Calculated properties

r2SCAN+SOC predicts that LaPdHg in P-62m (r2SCAN structure) has a ρλ along the a axis at constant λ of 27.4 ×10⁻¹⁶ Ω m², a (ρ₀λ)_c, constant mean free path of 11.9 ×10⁻¹⁶ Ω m² and a ρ·λ (constant-MFP model, with ρ taken as 3/Tr σ) of 19.1 ×10⁻¹⁶ Ω m². LAK on r2SCAN geometries gives Te-doped InAs (F-43m, 5.6×10²⁰ cm⁻³, 3.12% of As sites substituted) (ordered neutral dopants, r2SCAN+rVV10 lattice parameters of the pristine host, spin-orbit coupling neglected) (remark: not checked against measurements) a Fermi energy referenced to the CBM (RBA, dopant-free host, same electron density) of 1.183 eV and a rigid-band density of states at the Fermi level of the undoped host at the same electron concentration of 3.2e+21 per eV per cm³. PBEsol + Landauer transport predicts that interstitial oxygen impurity at the Σ17 asymmetric grain boundary (1 -5 5)/(-7 -1 1) in body-centred cubic molybdenum, misorientation angle 61.9° (MLIP stability rank 7/60 (rank 1 most stable), solute coverage 0.71 atoms/nm²) (remark: the same calculation in r2SCAN missed its lab check on pure metals' clean boundaries; the solute changed the boundary's structure) has a Δγ_GB (specific resistance change from the clean GB) of 0.082 fΩ m², an AR of 0.981 fΩ m², an electron reflection coefficient R (mean), (1 -5 5) side incidence of 53.8 %, an electron reflection coefficient R (mean), (-7 -1 1) side incidence of 56.1 % and a Landauer conductance per unit area of 0.5603 ×10¹⁵ S/m². r²SCAN gives F_i in the Ru(0001)/a-SiO2/Ru(0001) stack with 1.1 excess O per nm² (z = 8.2 Å from the electrode's outer plane, interface 1, within a-SiO2, 10.5×10¹³ cm⁻²) (remark: one site in one model; includes another atom's leaving its site) a defect-to-electrode electron transfer (Bader charge analysis) of -0.35, a net atomic charge of F from Bader analysis of -0.87 e and a d_min of the F atom (bond to Si) of 1.58 Å. PBEsol on HSE06 geometries predicts that an interstitial H atom (H_i) in zinc-blende SiGe (an ordered alloy, charge 0, spin 1/2, about C3v symmetry, nucleus: Si with 4 Ge at 2.40 to 2.41 Å, 6.11 Å from the atom with the most spin, mean of 3 alike) (remark: this charge is never the stable one; probably depends on the cell's size; sensitive to the k-mesh; the isotropic part lacks core polarization) has a Fermi-contact hyperfine coupling a for silicon-29 of -1.52 MHz and a silicon-29 dipolar hyperfine coupling constant (A∥ − A_iso)/2 of -1.04 MHz. rev-vdW-DF2 gives cyclo[CCH(O)CH2CH2CCHCH2CH2]* + O* → cyclo[CCH(O)CH2CH2CCHCH2CH]* + OH* on Ir(111) (remark: this method missed its lab check) a transition-state energy relative to the separately adsorbed reactants of 0.94 eV. r²SCAN predicts that Si3Ge (P-4m2) containing 1.5×10²¹ As atoms/cm³ in place of 12.5% of the Ge atoms (long-range-ordered alloy, regularly spaced neutral dopants, constrained to the pristine r2SCAN cell, no SO coupling) (remark: the same calculation in HSE06 missed its lab check; the sampled k-points may miss some valleys) has a Fermi energy measured from the top of the valence band of 1.054 eV, an electron optical effective mass of 0.461 m₀ and a bare plasma energy of 2.12 eV. LAK on r2SCAN geometries predicts that an O atom (bonded to 3 In and 1 Zn; 2.74 Å from the defect) at an O vacancy holding one H (charge +1; as H on metal; the missing O was bonded to 2 In, 1 Ga and 1 Zn; nearest metals In at 2.1 Å, Ga at 2.1 Å, In at 2.2 Å, Zn at 2.4 Å and Zn at 3.4 Å) in amorphous mixed oxide of indium, gallium and zinc in the atomic proportions 4:1:1 (remark: such values missed their lab check; a learned potential made the glass) has a nuclear quadrupole coupling constant C_Q of ¹⁷O of 1.51 MHz. rev-vdW-DF2 predicts that the reaction Al(CH3)2* + RuCl4* → Al(CH3)2Cl* + RuCl3* on Ru(0001) (remark: this method missed its lab check; only an estimate, as no saddle converged) has a transition-state energy relative to the separately adsorbed reactants of 0.51 eV. transition-state theory on r2SCAN+rVV10 predicts that MoCl5 adsorbed on a full inhibitor layer of butanethiol (bound by BuSH → C4H9S* + H*; 5.1 per nm²), less one molecule per cell, on bare (001) face of TiSi2 in the C54 structure (Strukturbericht notation) (1.57 nm² periodic slab, gas held at 10 Pa) (remark: not checked against measurements; the slab has a lower form; with estimated vibrations) has a common logarithm of the fraction of sites occupied by the intact molecule at equilibrium at 400 °C, disregarding reactions of 0.0. a collision-limit estimate on ωB97M-V//PBE0-D3(BJ) predicts that the gas-phase reaction InCl2(NSi2H6) → InCl2 + NSi2H6 (NSi2H6: disilylamido) (remark: not checked against measurements) has a log10 of the upper-bound first-order rate constant (s⁻¹) in the high-pressure limit at 200 °C of -15.2, a log10 of the upper-bound first-order rate constant (s⁻¹) in the high-pressure limit at 300 °C of -9.1 and a log10 of the upper-bound first-order rate constant (s⁻¹) in the high-pressure limit at 400 °C of -4.9. rev-vdW-DF2 predicts that graphene-supported Al_5 cluster (unreacted on the surface) (remark: the same calculation in r2SCAN+rVV10 missed its lab check; a larger cell may hold a lower, longer shape) has an energy of the heaped or upright form less the flat-lying form of -0.03 eV. HSE06 on r2SCAN geometries gives a Zn atom (bonded to 4 O; 2.07 Å from the defect) at an O vacancy (charge 0; the missing O was bonded to 1 In, 2 Ga and 1 Zn; nearest metals In at 1.7 Å, Ga at 2.0 Å, Zn at 2.1 Å, Ga at 2.2 Å and In at 3.7 Å) in amorphous mixed oxide of indium, gallium and zinc in the atomic proportions 3:1:2 (remark: such values missed their lab check; a learned potential made the glass; it may ionize in a larger cell) a nuclear quadrupole coupling constant C_Q of ⁶⁷Zn of -26.9 MHz. r2SCAN with HSE06 band edges + a polaron self-interaction correction gives Al on Si's site in Si2ON2 in Cmc21 (remark: such peaks were too low in GaN; this method missed its lab check on levels) a PL peak position for radiative electron capture by the 0 charge state of 4.20 eV. ωB97M-V//ωB97X-D3(BJ) predicts that the product complex of the gas-phase ligand exchange Ni(CH2CHCH2)Cp + SiH3N(CH3)2 → Ni(N(CH3)2)Cp + SiH3CH2CHCH2 (spin multiplicity 1) (remark: not checked against measurements) has a ΔH(298 K) relative to separated reactants of 54.5 kJ mol⁻¹. optB88-vdW//rev-vdW-DF2 predicts that cyclo[CH2CH2CH2CH2CH2]_ads → cyclo[CH2CH2CH2CH2CH]_ads + H_ads at the rhodium (111) surface (remark: the same calculation in rev-vdW-DF2 missed its lab check) has an E_a from the adsorbed reactant of 0.70 eV and a transition-state energy relative to the gas-phase reactant of -0.02 eV. r2SCAN+rVV10 predicts that N,N'-diisopropyl-N'',N''-dimethylguanidine adsorbed on hydroxylated α-Al2O3(0001), with 15.3 bridging OH per nm² (coverage 0.73 per nm², intact) has a closest H···N hydrogen-bonding contact, surface O-H as donor of 2.10 Å and a largest-magnitude change in C-N bond length on adsorption (signed) of 0.016 Å. r2SCAN+rVV10 predicts that tris(cyclopentadienyl)lanthanum adsorbed on a-SiO2 with a surface OH coverage of 4.1 per nm² (slab cell with a surface area of 1.45 nm²) (remark: not checked against measurements; one patch of a glass that a learned potential made; the slab has a lower form) has an adsorption energy for molecular (undissociated) adsorption, negative if favourable of -1.51 eV. rev-vdW-DF2 gives an ordered monolayer of the thiol C11H24S (R-SH → RS* + H*, R = undecyl, H* on a surface anion) on pristine anatase TiO2(101) (surface density 2.58 molecules per nm², 1 in each cell) (remark: not checked against measurements; protons moved, so the layer isn't quite the equation's product) a reaction energy per molecule relative to the uncoated surface and gas-phase molecules (negative = favorable) of -1.67 eV and an energy change per unit area on reaction of the gas with the uncoated surface (negative if energy is released) of -4.3 eV/nm². optB86b-vdW predicts that a bilayer of α-In2Se3-type Ga2S3 (fourfold side up) on α-In2Se3-type Ga2S3 (fourfold side down) sliding from AbBcA BaCcB to AbBcA CbAaC stacking (stacking listed bottom to top, anions in uppercase) (remark: the same calculation in r2SCAN+rVV10 missed its lab check; sensitive to the choice of valence shells) has a domain wall width w_shear (FK model) of 3.89 nm. transition-state theory with Eckart tunneling on ωB97M-V//ωB97X-D3(BJ) gives the gas-phase addition WOCl4 + N2H4 → W(NH2NH)(OH)Cl4 (remark: not checked against measurements; may be far slower at low pressure) a log10 of the bimolecular rate constant in cm³/(molecule·s) at 100 °C (high-pressure limit) of -20.5, a log10 of the bimolecular rate constant in cm³/(molecule·s) at 200 °C (high-pressure limit) of -19.6, a log10 of the bimolecular rate constant in cm³/(molecule·s) at 300 °C (high-pressure limit) of -18.8 and a log10 of the bimolecular rate constant in cm³/(molecule·s) at 400 °C (high-pressure limit) of -18.2. optB88-vdW//rev-vdW-DF2 predicts that the reaction AlCpI* → Al(Cp)* + I* on Al-terminated Al3Ti(110) (remark: the same calculation in rev-vdW-DF2 missed its lab check; only an estimate, as no saddle converged) has an E_a from the adsorbed reactant of 0.32 eV. LDA on r2SCAN geometries gives the (4,2) SF on the (0001) plane of C1 Si1 in No. 186 (4H polytype, Zhdanov notation read towards the Si face) (remark: not checked against measurements) a fault energy per unit area of 7.4 mJ/m². HSE06 (partly with r2SCAN force constants) + T-matrix and Boltzmann transport predicts that N on As's site in zinc-blende GaAs in F-43m (neutral, 1e20 defects/cm³) (remark: the same calculation in r2SCAN missed its lab check) has a κ_L (300 K, defect mass perturbation only) of 39.2 W m⁻¹ K⁻¹ and a phonon thermal conductivity at 300 K with defect-induced force-constant changes but no mass difference of 36.0 W m⁻¹ K⁻¹.